Compound; Symmetry; Case; Method; Remark; Result
SrKSCl; R3m, No. 160; -; DFT (r2SCAN); -; "lowest zone-centre optic mode frequency (negative when imaginary) 102.5 cm^-1; orientation-averaged phonon thermal conductivity at 300 K 2.835 W/mK; κL perpendicular to c at 300 K 3.447 W/mK; lattice thermal conductivity in the c direction at 300 K 1.611 W/mK; isotopically pure lattice thermal conductivity κ_pure at 300 K, averaged over x, y and z 2.863 W/mK"
TaFeF6; Fm-3m, No. 225; -; DFT (r2SCAN); doubtful: the run may have ended in a false, metastable or unconverged electronic or spin state; lowest zone-centre optic mode frequency (negative when imaginary) -726.4 cm^-1
ZrSrO2Te; P4mm, No. 99; -; PET-OMAD-S (machine-learned potential); -; lowest zone-centre optic mode frequency (negative when imaginary) 86.79 cm^-1
SnAg2GeTe4; Fmm2, No. 42; -; PET-OMat-S (machine-learned potential); -; lowest zone-centre optic mode frequency (negative when imaginary) 28.79 cm^-1
TiSi; P4/mmm; on the lattice of TiAl; DFT (PBEsol); -; lowest zone-centre optic mode frequency (negative when imaginary) 159.8 cm^-1
W2Hf3; R-3m, No. 166; -; DFT (r2SCAN); -; lowest zone-centre optic mode frequency (negative when imaginary) 90.91 cm^-1
AlGa3N4; R3m, No. 160; uniaxial strain ∥ [11-20]: +1.6%; GFN1-xTB (tight binding); -; lowest zone-centre optic mode frequency (negative when imaginary) 74.21 cm^-1
Ga4S4TeSe; Imm2; on the lattice of Al4S4TeSe; DFT (r2SCAN); -; "lowest zone-centre optic mode frequency (negative when imaginary) 55.34 cm^-1; average ε∞ 5.448; long-wavelength refractive index n∞ averaged over polarisation directions 2.334"